Ga2CaSr2 (R-3m) was studied in DFT-r2SCAN, where its wavelength (dip in reflectance) equals 480 nm and its reflectance (dip in reflectance) equals 46 %.
GaSc4AsTe2 (P2/m) was studied in DFT-r2SCAN, where its wavelength (dip in reflectance) equals 570 nm and its reflectance (dip in reflectance) equals 35 %.
Cu4BaSi2 (I4/mcm) was studied in DFT-r2SCAN, where its wavelength (dip in reflectance) equals 670 nm and its reflectance (dip in reflectance) equals 36 %.
Within DFT-r2SCAN, MgGeP (R-3m) is found to have a wavelength (dip in reflectance) of 630 nm and a reflectance (dip in reflectance) of 25 %.
Within DFT-r2SCAN, Rh4Hf3Mg (R-3m) is found to have a wavelength (dip in reflectance) of 530 nm and a reflectance (dip in reflectance) of 33 %.
Within DFT-r2SCAN, BiInCoLa4 (Cmcm) is found to have a wavelength (dip in reflectance) of 470 nm and a reflectance (dip in reflectance) of 40 %.
Within DFT-r2SCAN, ZnAuPdLa (R3m) is found to have a wavelength (dip in reflectance) of 500 nm and a reflectance (dip in reflectance) of 41 %.
Within DFT-r2SCAN, AlPt2Si (P4mm) is found to have a wavelength (dip in reflectance) of 610 nm and a reflectance (dip in reflectance) of 41 %.
Within DFT-r2SCAN, SnGaRhRu (F-43m) is found to have a wavelength (dip in reflectance) of 430 nm and a reflectance (dip in reflectance) of 36 %.
Bi3O3S (R-3) was studied in DFT-r2SCAN, where its wavelength (dip in reflectance) equals 610 nm and its reflectance (dip in reflectance) equals 17 %.
In2Hf3S6 (C2/m) was studied in DFT-r2SCAN, where its wavelength (dip in reflectance) equals 600 nm and its reflectance (dip in reflectance) equals 23 %.
La4AsS3 (Pm-3m) was studied in r²SCAN+rVV10, where its wavelength (dip in reflectance) equals 610 nm and its reflectance (dip in reflectance) equals 11 %.